Computed values

a-InGaZnO (In:Ga:Zn = 3:1:2), H atom (of a hydroxyl; nearest O at 0.999 and 1.64 Å; its O has In at 2.21 Å (which has 6 O), In at 2.21 Å (5 O), In at 2.21 Å (6 O)) at interstitial H (charge +1; as a hydroxyl; nearest metals Ga at 2.4 Å, In at 2.6 Å, In at 2.6 Å, Zn at 2.7 Å and In at 2.8 Å)
functional: HSE06 on r2SCAN geometries
remark: such values missed their lab check, which had only other elements; a learned potential made the glass
quadrupolar coupling C_Q(²H): 0.193 MHz
EFG tensor asymmetry: 0.06

SiH2N(C(CH3)(NCH3))(CH3) adsorbed on Ni/Si-terminated NiSi(111)
functional: rev-vdW-DF2
adsorbate net charge from Bader charge analysis: -1.37 e
ΔΦ (after minus before adsorption) at one adsorbate per 1.16 nm²: -0.86 eV
ω$_{max}$ of the adsorbate (harmonic): 3031 1/cm

the reaction CHCHCHCHCH* → CHCHCCHCH* + H* on Si-terminated C49-TiSi2(021) (axes a < c < b)
functional: rev-vdW-DF2
remark: the barrier may be too low, as DFT didn't follow the whole path
C–H distance in the transition state, breaking bond: 1.64 Å
abs(ν$_{imag}$) at the TS, rigid slab: 419 1/cm
net Bader charge of the adsorbate at the transition state: -2.91 e
zero-point energy correction to the forward activation energy: -0.17 eV

Zn-Hf co-doped wurtzite AlN with 4.17% Zn and 4.17% Hf on the cation sites, stress-free, one quasi-random Al44Zn2Hf2N48 cell, single domain
functional: HSE06
remark: not checked against measurements
stiffness tensor element c$_{11}$: 383 GPa
stiffness tensor element c$_{12}$: 142 GPa
stiffness tensor element c$_{13}$: 115 GPa
stiffness tensor element c$_{33}$: 348 GPa
stiffness tensor element c$_{44}$: 115 GPa

gas-phase oxidative addition RhCp(CO) + SiH4 → RhH(SiH3)Cp(CO)
functional: ωB97X-D3(BJ)
Hirshfeld atomic charge on rhodium in reactant 1: 0.22 e
Si–H interatomic distance for the bond undergoing reaction in the second reactant: 1.48 Å
Mayer bond order of the reacting Si-H bond in the second reactant: 0.96
net atomic charge of Si in the second reactant from Hirshfeld analysis: 0.29 e

β-LiAl in Fd-3m
functional: RPBE + Boltzmann transport
remark: the same calculation in r2SCAN missed its lab check
electron-phonon resistivity ρ$_{e}$-ph at T = 295 K: 35.3 μΩ·cm
electron-phonon resistivity ρ$_{e}$-ph at T = 373 K: 44.5 μΩ·cm
electron-phonon resistivity ρ$_{e}$-ph at T = 673 K: 68.1 μΩ·cm

monoclinic HfO2(001) on amorphous SiO2, Hf atom (bonded to 6 O at 1.88 to 2.73 Å; 2.6 Å from the defect's centre; 0.7 Å into the monoclinic HfO2 from the interface) at an O vacancy (charge +2; 2.6 Å into the monoclinic HfO2 from the interface) in a stack
functional: PBEsol ΔSCF on HSE06 geometries
remark: atoms' shifts narrowly missed their lab check; one small model of the interface; the frozen core made Hf's shifts 21% too large in test molecules
defect-induced shift in the Hf 4f binding energy of the same atom: 0.61 eV
initial-state Hf 4f binding energy shift relative to the same atom in the defect-free structure: 0.55 eV
final-state (screening) contribution to the Hf 4f binding energy shift relative to the same atom in the defect-free structure: 0.06 eV

gaseous Si(OH)(OMe)2⁺, singlet, cation of: hydroxodimethoxosilicon
functional: ωB97X-D3(BJ)
Hirshfeld charge on Si: 0.86 e
sum of Hirshfeld atomic charges over the OH ligand: 0.01 e
stockholder (Hirshfeld) charge per MeO ligand: 0.07 e

reaction of adsorbed Al(CH3)3 with adsorbed RuCl4 to form adsorbed Al(CH3)3Cl and RuCl3 on Ru(0001)
functional: r2SCAN+rVV10//rev-vdW-DF2
remark: this method puts whole depositions too far uphill; a bond is so stretched that an adsorbate may be little more than its pieces
reaction energy for separately adsorbed reactants and products: -0.16 eV

a Ge dangling bond (backed by two Si and one Ge) with added H near the interface of SiO2 on relaxed Si0.5Ge0.5(001), 0.5 Å into the Si0.5Ge0.5 from interface 2
functional: HSE06
remark: one site in one model; a lower structure may be missing; this method missed its lab check
binding energy (positive if bound) relative to interstitial H 8.6 Å into the Si0.5Ge0.5 (Fermi level at the VBM of Si0.5Ge0.5): 2.14 eV
binding energy (positive if bound) relative to interstitial H 8.6 Å into the Si0.5Ge0.5 (Fermi level at mid-gap of Si0.5Ge0.5): 2.09 eV
binding energy (positive if bound) relative to interstitial H 8.6 Å into the Si0.5Ge0.5 (Fermi level at the CBM of Si0.5Ge0.5): 1.16 eV

electron-impact fragmentation of MoFCl$_{3}$ gas into the cation MoFCl$_{2}$⁺ and the atomic anion Cl⁻
functional: ωB97M-V//ωB97X-D3(BJ)
remark: not checked against measurements
reaction threshold energy from thermochemistry at 0 K: 8.88 eV

anatase TiO2 with 2 Al for Ti and 1 O vacancy in 8 formula units, lowest arrangement found, (001) film at 0% biaxial strain, space group P-1, the ideal anatase cell's axes a ≤ b
functional: LDA
remark: not checked against measurements; the anatase cell is partly reconstructed; its symmetry isn't settled
cell parameter a: 3.392 Å
cell parameter along the b axis: 3.578 Å
cell length c: 10.212 Å
volume per formula unit: 30.12 Å3
greatest deviation of any interaxial angle from 90°: 13.0 °

clean copper (111) surface, RuO4 adsorbed on a full inhibitor layer of 2,2,6,6-tetramethyl-3,5-heptanedione (enol) (bound by Hthd → C11H19O2* + ½ H2; 1.3 per nm²), 1.48 nm² cell, gas at 10 Pa
functional: transition-state theory on rev-vdW-DF2//r2SCAN+rVV10
remark: not checked against measurements; the inhibitors move aside, over an unknown barrier; with estimated vibrations
log10 of the equilibrium fractional coverage of the molecular (non-dissociated) precursor state at 250 °C, ignoring its reactions: 0.0

gaseous ScH2(OH), name: dihydrido(hydroxo)scandium
functional: ωB97M-V//ωB97X-D3(BJ)
remark: not checked against measurements
vertical ionisation energy (VIE): 9.69 eV
adiabatic ionization potential with rearrangement of the cation: 7.16 eV
vertical electron affinity: 0.29 eV
EA_adiab: 0.52 eV
vertical photodetachment energy of the anion: 0.78 eV

gaseous BH(NH3), name: amminehydridoboron
functional: ωB97M-V//ωB97X-D3(BJ)
remark: a ground state's spin is unsure
GS spin multiplicity: 1

isolated Br⁰–Os⁰ atom pair, lowest electronic state found, spin-unrestricted
functional: scalar-relativistic r2SCAN
⟨S**2⟩ at r = 0.8 Å: 0.75
⟨S**2⟩ at r = 0.9 Å: 0.75
⟨S**2⟩ at r = 1 Å: 3.76
⟨S**2⟩ at r = 1.1 Å: 0.76
⟨S**2⟩ at r = 1.2 Å: 0.76
⟨S**2⟩ at r = 1.3 Å: 0.76